Calculated properties

Calculations on a surface Hf atom (bonded to 6 O, and to S of the adsorbate; 1.6 Å below the adsorbate-free surface's top heavy atom) beside intact adsorbed COS on hydroxylated (-111) surface of monoclinic HfO<sub>2</sub> with 2.3 terminal and 2.3 bridging OH groups per nm² (adsorbed at an areal density of 0.76/nm²) with PBEsol ΔSCF on r²SCAN+rVV10 geometries (remark: its lab check passed, but had no case like this; its calibration, in a metal, may not carry over; at best metastable, as a reacted form is lower; less sure for a transition metal in a compound) yield a core-level Hf 4f7/2 binding energy (from the vacuum level of the adsorbate-free surface, calibrated to one measured line) of 21.11 eV.
With r²SCAN+rVV10, we obtain for a surface O atom (bonded to H, and to Mo of the adsorbate; donating an H bond to O; 2.3 Å above the adsorbate-free surface's top heavy atom) beside reacted MoO2Cl2 (split into ClHMoO3 (with OH from the slab, with no bond to the surface) and Cl (on Zn)) on hydroxylated w-ZnO(10-10), 3.0 OH_t + 3.0 OH_b + 3.0 H<sub>2</sub>O per nm² (adsorbed at an areal density of 0.75/nm²) (remark: other products may be lower) a bond length O-H of 1.01 Å, a bond length O-Mo (to the adsorbate) of 1.83 Å and a hydrogen-bond length from H to its acceptor (donated to O) of 1.63 Å.
Calculations on an antimony dopant on a lanthanum site in hexagonal lanthana (spin state with total moment 0 μB for defect charge 0 and 1 μB for defect charge -1) with DD-r²SCAN (remark: one charge is never the lowest (negative U); from an extrapolated curve; such barriers missed their lab check, and real ones can be far lower) yield a classical capture barrier from the configuration-coordinate curves (electron capture at charge 0) of 0.19 eV and a Marcus capture barrier (electron capture at charge 0) of 0.14 eV.
With ωB97M-V/SMD//B3LYP-D4 with 12 explicit outer waters and a learned potential's vibrations, we obtain for the aqueous conversion of [Cu(H2P2O7)(H2O)2]⁻ (seesaw, singlet, ligand bound by 2 phosphoryl O, protonated at phosphoryl O ×2) to [Cu(H2P2O7)(H2O)3]⁻ (tetrahedral, singlet, ligand bound by 1 phosphoryl O, protonated at phosphoryl O ×2) (balanced by liquid water; ligand, in any protonation state: pyrophosphate) (remark: not checked against measurements; unsure by about 10 kJ/mol) a standard Gibbs energy change at 25 °C of 14.0 kJ/mol.
Calculations on an O atom (bonded to 1 Ga and 2 Zn; 3.62 Å from the defect) at interstitial H (charge -1; as a hydroxyl; nearest metals Zn at 2.3 Å, Zn at 2.4 Å, Zn at 2.6 Å, Ga at 2.6 Å and Zn at 2.6 Å) in amorphous Ga-Zn-O with Ga:Zn = 1:5 with LAK on r²SCAN geometries (remark: such values missed their lab check; a learned potential made the glass; metals trap two of the electrons, and in HSE06 such forms are almost never as stable as charge +1; includes a lasting rearrangement of the glass; the sign means little, as η is near 1) yield a quadrupole coupling C_Q of ¹⁷O of -4.43 MHz.
Calculations on H<sub>2</sub>SO<sub>5</sub>-mediated oxidation of the SiGe model compound SiH<sub>2</sub>(GeH<sub>3</sub>)–H at the Si–H bond in water (3 extra waters included explicitly, relative to the preassociated etchant at 1 M, single-step oxidation path) with PBE0-D3(BJ)/SMD//B3LYP-D4 (remark: this method missed its lab check; B3LYP-D4 and ωB97M-V disagree, so the saddle may be misplaced) yield a Gibbs energy barrier at 25 °C (largest rise from the reactants or any minimum reached first) of 107.6 kJ/mol and a log10 of the Eyring rate per bond in s⁻¹ (25 °C, 1 mol/L of preassociated etchant) of -6.1.
With HSE06 on r²SCAN geometries, we obtain for a Ga atom (bonded to 4 O; 3.39 Å from the defect) at interstitial H (charge -1; as H on metal; nearest metals Ga at 1.5 Å, Ga at 2.7 Å, Ga at 2.8 Å, Ga at 3.2 Å and Zn at 3.4 Å) in amorphous Ga-Zn-O with Ga:Zn = 5:1 (remark: such values missed their lab check; a learned potential made the glass; usually not the lowest form at this charge) a quadrupole coupling C_Q of ⁷¹Ga of 16.5 MHz.
Calculations on polar orthorhombic (Pca21) Hf0.5Zr0.5O2 with Ce on 12.5% of the cation sites (clamped to the polar phase's (111) plane at 0% biaxial strain, in its own lowest orientation, one quasi-random Hf14Zr14Ce4O64 cell) with HSE06 on r²SCAN+rVV10 geometries (remark: not checked against measurements) yield a calculated band gap (counting any defect levels) of 3.86 eV.
Calculations on nitrogen substituting for oxygen near the interface of amorphous HfO<sub>2</sub> on amorphous In<sub>3</sub>GaZn<sub>2</sub>O<sub>8</sub> (at a depth of 2.6 Å in amorphous In<sub>3</sub>GaZn<sub>2</sub>O<sub>8</sub> from interface 1, with 3 In and 1 Zn nearest neighbors) with DFT-r2SCAN (remark: one site in one model; a metastable level in HSE06; the glass itself may hold the carrier; the same calculation in HSE06 missed its lab check) yield a transition level above valence band of amorphous In3GaZn2O8 (0/-1) of 0.55 eV.
Calculations on [TeO<sub>2</sub>(C<sub>2</sub>H<sub>3</sub>O<sub>2</sub>)(OH)<sub>3</sub>]2- in aqueous media (octahedral, singlet, ligand bound by 1 carboxyl O; ligand, in any protonation state: acetate) with ωB97M-V/SMD//B3LYP-D4 with 12 explicit outer waters yield a total intrinsic atomic orbital charge on the outer waters of -0.60 e.
With DFT-HSE06, we obtain for vacant O site near the boundary between non-crystalline ZrO<sub>2</sub> and non-crystalline SiO<sub>2</sub> (at a depth of 0.6 Å in amorphous ZrO<sub>2</sub> from interface 2, with 1 Si and 2 Zr nearest neighbors) (remark: one site in one model) a net spin moment (charge state +1) of 1 μB, a shortest distance across the vacancy, Si-Zr (charge state +1) of 3.23 Å and a largest Hirshfeld spin of one atom, on Si (charge state +1) of 0.47 μB.
Calculations on a shorted capacitor of polar (Pca21) ZrO2 (001) between Mo(110) electrodes (8 cation planes thick, bcc Mo strained to fit the film, abrupt single-domain model, polarization counted from cubic fluorite, with 1/2 O added and 1/2 H added for each outermost cation at its top interface, polarized toward the top interface) with RPBE on r²SCAN+rVV10 geometries (remark: not checked against measurements) yield an out-of-plane electric field in the film (negative if it opposes the polarization) of -0.3 MV/cm.
With r²SCAN ΔSCF on r²SCAN+rVV10 geometries, we obtain for an O atom (bonded to C, and to Al of the surface) of intact adsorbed acetic acid on hydroxylated α-Al<sub>2</sub>O<sub>3</sub>(0001) (5.1 terminal OH/nm², 5.1 bridging OH/nm²) (adsorbed at an areal density of 0.73/nm²) (remark: not checked against measurements; a bond of the surface opens) a core-level O 1s binding-energy shift (relative to O bonded to C in gaseous AcOH) of 1.16 eV, an initial-state part of the O 1s shift (relative to O bonded to C in gaseous AcOH) of 2.43 eV and a final-state (screening) part of the O 1s shift (relative to O bonded to C in gaseous AcOH) of -1.27 eV.
With r²SCAN on r²SCAN+rVV10 geometries, we obtain for the adsorbed product of the step SiMe3(NMe2) → SiMe3* + NMe2* on pristine Cu(110) (adsorbed at an areal density of 0.93/nm²) (remark: the product may have lower forms) a work function with the adsorbate of 3.97 eV.
With DFT-r2SCAN, we obtain for a strontium dopant on a gallium site in hexagonal gallium nitride (net charge -1 e) (remark: such values missed their lab check) an initial-state N 1s binding-energy shift from the perfect crystal (mean over 3 atoms 2.3 Å from the defect's centre) of -1.54 eV, an initial-state N 1s binding-energy shift from the perfect crystal (one atom 2.4 Å from the defect's centre) of -1.44 eV and an initial-state N 1s binding-energy shift from the perfect crystal (one atom 3.1 Å from the defect's centre) of -0.12 eV.
Calculations on a beryllium dopant on a gallium site in ordered Ga<sub>0.75</sub>Al<sub>0.25</sub>P [P-43m, cubic] (chemically ordered alloy, elemental reservoirs (Δμ<sub>i</sub> = 0 for all species)) with rev-vdW-DF2 with HSE06 band edges (remark: not checked against measurements) yield a formation energy with Fermi level in mid gap of 0.03 eV and a most stable charge with Fermi level in mid gap of -1 e.